Simulation summary

| crystal | symmetry | system | method | remark | result |
|---|---|---|---|---|---|
| Nb4N3 | I4/mmm | titanium interstitial migration | RPBE on r2SCAN geometries | not checked against measurements | migration barrier (within the (001) plane) 1.81 eV; migration barrier (in all three dimensions) 2.91 eV; solution energy at the highest saddle (against bulk Ti) 7.27 eV |
| α-Ga2O3 (R-3c) with Nb on 1.56% of the Ga sites (6.5×10²⁰ cm⁻³) | - | periodic array of neutral dopants, at the undoped r2SCAN lattice, no spin-orbit coupling | TASK on r2SCAN geometries | the same calculation in HSE06 missed its lab check; other states lie between the host-like edges | calculated change in the band gap on doping (between the host-like band edges) 0.069 eV |
| wurtzite AlN | P63mc | nitrogen self-interstitial neighboring zirconium on the aluminum site, charge -1, spin 1/2, about C1 symmetry, nucleus: Al with 4 N at 1.78 to 1.92 Å, 1.78 Å from the atom with the most spin | PBEsol on HSE06 geometries | this charge is never the stable one | quadrupole coupling eQVzz/h of ²⁷Al 9.37 MHz; net spin on the atom (in its Voronoi cell) 0.012 electrons |
| 1T-HfS2 | P-3m1 | iridium on the hafnium site, in the growth that favours it most, with chemical potentials relative to the elements of -0.39 eV for Ir and -4.21 eV for Hf | r2SCAN+rVV10 with HSE06 band edges | the defect may not keep this charge in a larger cell; not checked against measurements | formation energy with Fermi level at valence band top (charge +1) 1.74 eV |
| baddeleyite-type HfO2 | - | lanthanum on the hafnium site neighboring aluminum on the hafnium site, charge -1, spin 1/2, about C1 symmetry, nucleus: O with 1 Al at 1.87 Å, 1 O at 2.11 Å, 1 Hf at 2.13 Å and 1 La at 2.47 Å, with the most spin | HSE06 | this charge is never the stable one | net p spin on the atom (in its PAW sphere) 0.412 electrons |
| the reaction CFO* → CO* + F* on Rh(100) | - | - | RPBE//rev-vdW-DF2 | not checked against measurements | reaction energy (each species adsorbed separately) -0.92 eV |
| amorphous Ga-Zn oxide (Ga:Zn = 5:1) | - | Ga atom (neighbours O at 1.78, 1.79 and 1.83 Å; H at 1.70 Å; nearest metal Ga at 2.90 Å; 1.7 Å from the defect) at an O vacancy holding one H (charge +1; as H on metal; the missing O was bonded to 2 Ga and 1 Zn; nearest metals Ga at 2.0 Å, Ga at 2.0 Å, Zn at 2.6 Å, Ga at 3.1 Å and Ga at 3.3 Å) | r2SCAN ΔSCF | not checked against measurements; a learned potential made the glass; without the cell's charged background, about 0.2 eV higher per unit of positive charge | core-level Ga 2p binding-energy shift (relative to its element's mean in the defect-free film) 0.20 eV |
| amorphous mixed oxide of indium, gallium and zinc in the atomic proportions 3:1:1 | - | O atom (bonded to 4 In; 2.59 Å from the defect) at an O vacancy holding two H (charge 0; as two H on metals; the missing O was bonded to 3 In and 1 Zn; nearest metals In at 2.1 Å, In at 2.1 Å, Zn at 2.3 Å, In at 2.5 Å and Zn at 2.9 Å) | LAK on r2SCAN geometries | such values missed their lab check; a learned potential made the glass | quadrupole coupling C_Q of ¹⁷O 2.02 MHz |
| C occupying one Si site near the interface between (1-100)-oriented 4H-SiC and its SiO2 overlayer | - | 0.3 Å into the 4H-SiC from interface 2, at a site bonded to 3 C + 1 O | HSE06 | one site in one model; one charge is only metastable; this method missed its lab check | transition level above valence band of 4H-SiC (0/-1) 3.60 eV; transition level below conduction band of 4H-SiC (0/-1) -0.46 eV; transition level above valence band of amorphous SiO2 (0/-1) 6.09 eV; transition level below conduction band of amorphous SiO2 (0/-1) 1.38 eV; transition level above valence band of 4H-SiC (0/-2) 3.54 eV; transition level below conduction band of 4H-SiC (0/-2) -0.41 eV |
| freestanding (001)-oriented HfO2 thin film 6 cation layers thick, cut from the ferroelectric orthorhombic Pca2_1 phase | - | polar axis c, 1×2 cell, with 2 × (OH⁻ added on the positive face and H⁺ added on the negative face), doped with 2 Dy for Hf and 1 O vacancy per 52 Å² cell, dopants in the outermost cation layer at the polarization's negative face | r2SCAN+rVV10 | not checked against measurements | mean change on doping in the bond vectors of cation layer 1 (counted from the polarization's positive face) 0.00 Å; mean change on doping in the bond vectors of cation layer 2 (counted from the polarization's positive face) 0.01 Å; mean change on doping in the bond vectors of cation layer 3 (counted from the polarization's positive face) 0.02 Å; mean change on doping in the bond vectors of cation layer 4 (counted from the polarization's positive face) 0.06 Å; mean change on doping in the bond vectors of cation layer 5 (counted from the polarization's positive face) 0.25 Å; mean change on doping in the bond vectors of cation layer 6 (counted from the polarization's positive face) 0.52 Å |
| interstitial H in amorphous In-Ga-Mg oxide (In:Ga:Mg = 1:1:1) | - | 154-atom sample no. 4 | HSE06 (relaxed in HSE06) | a learned potential made the glass; the activation energy is too high, to judge by measurements on In-Ga-Zn oxides | long-range migration barrier from the deepest site (charge +1) 1.47 eV |
| ordered Hf0.5Zr0.5O2 | Cmmm | gold in an interstitial position | r2SCAN with HSE06 band edges | a further charge may be stable; a lower state may be missing; the carriers may be the host's own | highest stable charge 5 e; lowest stable charge -1 e |
| Cu3Al | Pmmn | isolated 0.42 nm thick (100) slab, with the a axis shorter than b, 2 atomic layers | r2SCAN | - | density of states at the Fermi level 0.423 states/(eV atom) |
| Ga interstitial in a-Ni50Zr50 | - | relaxed from the largest voids, mean over sites | r2SCAN | a learned potential made the glass | Bader charge of Ga (at the easiest hop's saddle) -0.68 e; Bader volume of Ga (at the easiest hop's saddle) 18.2 Å³; magnetic moment of Ga (at the easiest hop's saddle) 0 μB; distance from Ga to its nearest atom (at the easiest hop's saddle) 2.30 Å |
| titanium substituting for nickel at the coincidence interface of NiAl(110) with N-terminated wurtzite-type AlN(000-1) | - | one solute atom per 0.93 nm², matched at 8:11 surface cells, rotated by 12.4°, AlN strained by 3.7% and -2.7% | r2SCAN | not checked against measurements; an idealized interface, with no sites tried inside the AlN; the conductor would break within itself first | free-surface segregation energy from a substitutional site in bulk NiAl (negative if bound) (solute on the NiAl fracture surface) -2.69 eV |
| (CH3)2NNH2 adsorbed on Mo(110) precovered with 5.3 Br per nm² | - | 1.12 nm² cell | rev-vdW-DF2 | - | net Bader charge on the adsorbate 0.07 e; work function change on adsorption -0.67 eV; highest harmonic wavenumber of the adsorbate 3327 cm-1 |
| oxidation of the Si-Si bond in the silicon cluster model SiH2(SiH3)-SiH3 by H2O2 in aqueous solution | - | 4 further explicit waters, etchant at 1 mol/L, multistep oxidation | PBE0-D3(BJ)/SMD//B3LYP-D4 | this method missed its lab check; in ωB97M-V/SMD it lies below a neighboring minimum, so is no barrier from that side | Gibbs energy of the first transition state relative to the separated reactants (Si-O forms and 2 H transfers, 25 °C) 85.1 kJ/mol |
| a (110) superlattice of perovskite BaTiO3 and BaZrO3 | - | 1 and 1 cation planes in turn, stress-free | r2SCAN+rVV10 | not checked against measurements | energy relative to 0.5 perovskite BaTiO3 + 0.5 perovskite BaZrO3 1.2 meV per formula unit |
| alpha-quartz SiO2(0001) carrying 9.7 geminal silanols per square nanometre | - | band of the Si-O stretch of OH bonded to Si (the lower in wavenumber of 2 such; one mode per cell) at the reacting site after the step O-H* + SiMe3(NMe2) → O-SiMe3* + HNMe2, 1.4 nm² cell | PBEsol | not checked against measurements; the product may have lower forms; less sure, as it couples to atoms that were held | infrared intensity (per cell, field normal to the surface) 3.3 km/mol |
| monoclinic Ga2O3 | - | silicon on the oxygen site, threefold (two tetrahedral Ga neighbors) O site, neutral, Si relaxed off the site, 1e20 defects/cm³, axes b < c < a | r2SCAN + T-matrix and Boltzmann transport | this method missed its lab check | lattice thermal conductivity at 300 K (along a) 11.6 W/(m K); lattice thermal conductivity at 300 K (along b) 17.4 W/(m K); lattice thermal conductivity at 300 K (perpendicular to a and b) 14.9 W/(m K) |
| bare NiSi(010), in the setting Pnma, whose b is the shortest axis | - | I atom (bonded to Ti, and to 2 Ni of the surface) of intact adsorbed TiI4, coverage 0.89 per nm² | PBEsol ΔSCF on r2SCAN+rVV10 geometries | its lab check passed, but had no case like this; the thin slab distorts; the surface is metastable, as it has a lower form; partly dissociated, with a bond stretched by over 18%; at best metastable, as a reacted form is lower | core-level I 3d5/2 binding energy (from the Fermi level, calibrated to one measured line) 619.59 eV |
| single S adatom on a bare wurtzite ZnO (10-10) slab | - | - | r2SCAN+rVV10 | - | distance to the nearest Zn atom (at the easiest hop's saddle) 2.26 Å; height above the clean surface's outermost atom (at the easiest hop's saddle) 1.59 Å; Bader charge (at the easiest hop's saddle) -0.22 e; magnitude of its Hirshfeld spin moment (at the easiest hop's saddle) 1.32 μB |
| GaN(10-10) with coadsorbed NH2 and H, one on each first-layer Ga and N atom, respectively | - | Mo atom (bonded to 2 O and 2 Cl, and to 2 N of the surface) of intact adsorbed MoO2Cl2, coverage 1.01 per nm² | r2SCAN ΔSCF on r2SCAN+rVV10 geometries | not checked against measurements; less sure, as electrons probably drifted into a level that the hole pulls down; less sure for a transition metal in a compound | core-level Mo 3d5/2 binding-energy shift (relative to Mo bonded to 2 O and 2 Cl in gaseous MoO2Cl2) -3.39 eV; final-state (screening) part of the Mo 3d5/2 shift (relative to Mo bonded to 2 O and 2 Cl in gaseous MoO2Cl2) -1.71 eV |
| Sr/Nb co-substituted Pca2₁ ZrO2 (Sr on 3.12% of cation sites, Nb on 6.25% of cation sites) | - | stress-free, one quasi-random Zr29Nb2SrO64 cell, uniform polarization reversal with the polar and spacer layers swapping roles | r2SCAN+rVV10 | this method missed its lab check; real films switch at far lower fields | intrinsic coercive field from the path's steepest slope (forward) 8.9 MV/cm; intrinsic coercive field from the path's steepest slope (backward) 8.7 MV/cm |